Formula	Symmetry	System	Method	Remark	Result
VMoSTe3	P3m1	neutral S-on-Mo antisite, 24-atom cell	rVV10	-	density of states within about 0.4 eV of the Fermi level 0.582 states/eV per atom; spin polarisation near the Fermi level -6.98 %; net spin moment of the cell 4.466 μB; largest spin moment on one atom 0.876 μB
InAl2P3	Cmc21	(100) surface, 17.9 Å film	HSE06@PBE	-	calculated smallest direct gap 2.785 eV
In₃AlN₄	P3m1	Ge at the Al position, 1 of 4 replaced	PBE	-	lattice constant a 3.476 Å; lattice constant c 11.37 Å; mean distance from the doped site to its 4 nearest neighbours 2.043 Å; change in volume per atom 1.149 %
Re₂CrMoO₁₂	-	isolated sheet	PBE	doubtful	largest spin moment on one atom 0.858 μB
SnMoS₄	Pmmn	isolated sheet, 2-layer stack	LDA	-	cleavage energy 0.35 J/m²
Al₂Cu(101̄0) surface	P3̄m1	film 5.0 angstroms in thickness	PBE	-	mean distance to the nearest neighbour 2.452 Å; distance between the film's outermost nuclei 3.601 Å; shortest distance between two atoms 2.444 Å
TiAsCl	P3m1	-	r²SCAN+rVV10	-	bulk modulus 32 GPa
TiNbGeSi₃	C2	-	SevenNet-l3i5 (machine-learned potential)	-	formation energy -0.52 eV per atom
Ag₂O₃(010) surface	Fdd2	film 9.7 angstroms in thickness	r2SCAN	-	calculated band gap 0.33 eV
C15 ZrFe₂	-	neutral Fe monovacancy, 24-atom supercell, Zr-rich conditions	PBE	doubtful: it includes the strain energy of another functional's geometry	formation energy 2.07 eV
ScAlN₂	C2/m	Ga at the Al position, in-plane biaxial strain of +1%, (001) orientation (pseudocubic {311}), 1-in-8 substitution	HSE06	-	calculated widest gap near the Fermi level 1.946 eV; calculated gap between filled and empty levels 1.946 eV
In₂GaAs₃	I4̄m2	Sn at the In position, 10% Sn-doped	PBE	-	lattice constant a 4.280 Å; lattice constant c 18.27 Å; mean distance from the doped site to its 4 nearest neighbours 2.682 Å; change in volume per atom 0.968 %
In₂Ga₂AlP₅(112̄0) surface	R3m	film 7.9 angstroms in thickness	PBEsol	-	surface energy 0.75 J/m²
diaboleite (H₄Pb₂CuO₄Cl₂)	-	-	PBE+U	-	calculated gap between filled and empty levels 1.917 eV
W₂CSi(112̄0) surface	P6̄m2	film 8.9 angstroms in thickness	PET-MAD-S 1.6 (machine-learned potential)	-	surface energy 3.09 J/m²
TiWCu	P3m1	neutral W antisite on the Ti site, 27-atom supercell, elemental reference states	SevenNet-l3i5 (machine-learned potential)	-	formation energy 1.12 eV